Compound	Space group	Case	experiment	Method	γ_surf [J m⁻²]
face-centered cubic Au	-	(211) slab	Au (fcc, Fm-3m): mean surface energy 1.4 J/m² (solid surface tension)	DFT-r2SCAN	0.99
BeAl2SiN4	Pmn2_1, No. 31	(210) slab	-	DFT-r2SCAN	2.33